Computed values

## Li2MgSi (P-43m), Al on Si's site
DFT-HSE06 results
transition level above valence band (0/-1): 0.00 eV
transition level below conduction band (0/-1): 0.49 eV

## ThNBr (P4/nmm), O replacing Br
DFT-HSE06 results
transition level above valence band (+1/-1): 1.21 eV
transition level below conduction band (+1/-1): 2.42 eV

## ZB InP, Ge replacing In
r2SCAN+rVV10 with HSE06 band edges results
transition level above valence band (+1/0): 1.41 eV
transition level below conduction band (+1/0): 0.01 eV

## CuLiO (I4/mmm), Mn replacing Li
DFT-HSE06 results
transition level above valence band (+1/0): 1.83 eV
transition level below conduction band (+1/0): 0.46 eV